Calculations on the neutral point defect Ga_Ti in HfTiNi₂Cu₂Ga₂ (P4̄m2, tetragonal) (32-atom cell) with DFT-r2SCAN yield a DOS within ~0.4 eV of E_F of 0.435 states/eV per atom.
Calculations on CaAg₂GeS₄ (I222, orthorhombic) with DFT-HSE06 yield an atomic volume of 22.3 A^3/atom.
Calculations on YSc3Al4N8 (Cm) with DFT (LDA) yield a calculated maximum bandgap in the neighbourhood of the Fermi energy of 0.794 eV and a calculated energy gap between occupied and unoccupied states of 0.794 eV.
With DFT-PBEsol, we obtain for MgPt₃Ga₃ (R3̄, rhombohedral) a single-crystal elastic constant C33 of 232.3 GPa, a single-crystal elastic constant C44 of 53.81 GPa, a polycrystalline Poisson's ratio ν (Hill average) of 0.332, a longitudinal wave velocity of the polycrystalline aggregate of 4.307 km/s, a transverse sound velocity v_t of the polycrystalline aggregate of 2.162 km/s and a Debye temperature from elastic wave velocities of 286.0 K.
Calculations on a (001) slab of BiF₂Cl (Cmcm, orthorhombic) (10.8 Å film) with DFT-HSE06 yield a calculated direct band gap of 4.665 eV.
With vdW-DF3-opt1, we obtain for the point defect Cl_Te (site 1 of 2) in Y₈PtP₃Te₄ (R3̄m, rhombohedral) (25% Cl) a DOS within ~0.4 eV of E_F of 0.566 states/eV per atom.
Calculations on a 2D sheet of RhTeBr (P2₁/m, monoclinic) (1 layer) with EV93 yield an effective mass of electrons of 0.28 mₑ.
Calculations on Ba₄Pd₂TeS (Imma, orthorhombic) with DFT-HSE06 yield a calculated bandgap of 0.79 eV.
Calculations on KAgRuF6 (P312) with LC-ωPBE (remark: doubtful) yield a calculated maximum bandgap in the neighbourhood of the Fermi energy of 8.535 eV.
Calculations on a slab cut parallel to the (101̄1) plane of Al (about 11 Å thick) with BEEF-vdW yield a workfunction of 4.31 eV.
With DFT-r2SCAN, we obtain for a (112̄0) slab of ScRu₂CoGa₄ (R3̄m, rhombohedral) (4.2 Å film) a DOS within ~0.2 eV of E_F of 0.479 states/eV per atom, a spin polarisation of the electronic states near the Fermi level of -6.91 % and a largest local magnetic moment (spin contribution) of 1.850 μ_B.
With DFT-PBEsol, we obtain for a (010) slab of La₆PSb₅ (C2/m, monoclinic) (6.8 Å film) a workfunction of 3.69 eV.
Calculations on a (101̄0) slab of ScTiIr (P6̄2m, hexagonal) (3.8 Å film) with DFT-HSE06 yield a DOS within ~0.2 eV of E_F of 0.503 states/eV per atom.
With EAM (force field), we obtain for Fe₅Co₃Ni₂ (C2/m, monoclinic) a modulus of rigidity (Hill average) of 57.30 GPa, a modulus of elasticity (Hill average) of 153.9 GPa, a polycrystalline Poisson's ratio ν (Hill average) of 0.343, a longitudinal wave velocity of the polycrystalline aggregate of 5.366 km/s, a transverse sound velocity v_t of the polycrystalline aggregate of 2.623 km/s and a Debye temperature from elastic wave velocities of 389.4 K.
Calculations on Ta2RuCo2Ni3 (Amm2) with DFT-r2SCAN yield a crystal density of 12.62 g/cm^3, a mean nearest-neighbour (NN) spacing of 2.564 Å, an a-axis lattice constant of 3.631 Å, a length of lattice vector b of 7.316 Å, a lattice parameter c of 7.502 Å and an average distance between Co and its 12 nearest neighbours of 2.596 Å.
Calculations on the (100) surface of Co3Si (Cmcm) (9.3 Å film) with DFT-HSE06 (remark: doubtful: the cells may be in different spin or electronic states, so their differences needn't come from the stated change) yield a workfunction of 4.17 eV.
With DFT-PBEsol, we obtain for the neutral point defect Sc_Zn in Sc₂Zn₂Sn (P4/mbm, tetragonal) (30-atom cell) a DOS within ~0.4 eV of E_F of 0.611 states/eV per atom.
With DFT (LDA), we obtain for a (100) slab of AlB₂PAs₂ (Imm2, orthorhombic) (3.5 Å film) (remark: doubtful: it includes the strain energy of another functional's geometry) a surface formation energy of 0.98 J m-2.
With TM, we obtain for the neutral point defect Bi_Ag (site 2 of 2) in MgAg₆Bi (P6̄m2, hexagonal) (24-atom cell, from the pure elements) (remark: doubtful: it includes the strain energy of another functional's geometry) an E_form of 0.15 eV.
Calculations on a neutral Ta vacancy in Ta2MoCo9 (P-3m1) (36-atom cell, from the pure elements) with r2SCAN+rVV10 yield an E_form of 4.45 eV.
With DFT-r2SCAN, we obtain for Cs₃KAg₂SbAs (Pm, monoclinic) a heat of formation of -0.49 eV per atom.
Calculations on InAl₂P₃ (Cc, monoclinic) with DFT-PBEsol yield a transverse sound velocity v_t of the polycrystalline aggregate of 3.519 km/s and a Debye temperature from elastic wave velocities of 417.1 K.
With HSEsol, we obtain for Ba₂SrNBi (P4/mmm, tetragonal) (remark: doubtful) a calculated maximum bandgap in the neighbourhood of the Fermi energy of 0.217 eV.
Calculations on the point defect Ag_Pd in CsCl-type MnPd (1 in 16) with PBEsol+DMFT yield a max. long-lived d moment (PM state) of 3.907 μ_B and a largest instantaneous d-shell moment m_inst of 3.991 μ_B.